Computed values

Calculations on Y2PtTe [R-3m] with r²SCAN+rVV10 yield a formation energy of -1.4 eV/atom.

With r²SCAN+U, we obtain for KCdNpBr6 [P-31c] a formation energy of -1.7 eV/atom.

With r²SCAN+rVV10, we obtain for Cd3PI2Cl [Pm] a formation energy of -0.6 eV/atom.

With r²SCAN, we obtain for Nb₉Ta₂ [C2/m, No. 12] a formation energy of 0.0 eV/atom.

With r²SCAN, we obtain for GaS₄SrY [P2₁/m, No. 11] a formation energy of -1.8 eV/atom.

Calculations on TiNiSi-type AlPdTb with r²SCAN yield a formation energy of -0.9 eV/atom.

Calculations on Co5FeS8 [F-43m] with r²SCAN yield a formation energy of -0.5 eV/atom.

Calculations on Be₂CsHO₈P₂ [P1̄, No. 2] with r²SCAN yield a formation energy of -2.5 eV/atom.

With r²SCAN, we obtain for CaCu₂EuSb₂ [P3̄m1, No. 164] a formation energy of -0.8 eV/atom.

With r²SCAN+rVV10, we obtain for KSeTl [P2₁/m, No. 11] a formation energy of -0.9 eV/atom.

Calculations on GdIn₆La [P4/mmm, No. 123] with r²SCAN yield a formation energy of -0.6 eV/atom.

With r²SCAN+rVV10, we obtain for Au₂K₂Se₄Th [C2/m, No. 12] a formation energy of -1.2 eV/atom.

Calculations on AgAlZn [P3m1, No. 156] with r²SCAN yield a formation energy of 0.0 eV/atom.

With r²SCAN+U, we obtain for CoF₄Zn [C2/c, No. 15] a formation energy of -2.4 eV/atom.

With r²SCAN, we obtain for Ca₂RhZn₃ [P6₃/mmc, No. 194] a formation energy of -0.4 eV/atom.

With r²SCAN+rVV10, we obtain for B₂EuH₁₄N₂ [Pbcn, No. 60] a formation energy of -0.4 eV/atom.

Calculations on CdInS₄Sn [Imma, No. 74] with r²SCAN yield a formation energy of -0.6 eV/atom.

Calculations on Pt₂Zn₂Zr [P2₁/m, No. 11] with r²SCAN yield a formation energy of -0.8 eV/atom.

Calculations on Ca₂IrSi₃ [Fmmm, No. 69] with r²SCAN yield a formation energy of -0.7 eV/atom.

With r²SCAN, we obtain for Fr2TcF6 [Fm-3m] a formation energy of -2.8 eV/atom.

With r²SCAN+rVV10, we obtain for AgCrTe₄ [P2/m, No. 10] a formation energy of -0.2 eV/atom.

With r²SCAN, we obtain for In₂Li₂MgPd₂ [R3̄m, No. 166] a formation energy of -0.6 eV/atom.

Calculations on CuIn₃Ni [Imma, No. 74] with r²SCAN yield a formation energy of -0.1 eV/atom.

Calculations on In2BiAs [P-4m2] with r²SCAN+rVV10 yield a formation energy of -0.2 eV/atom.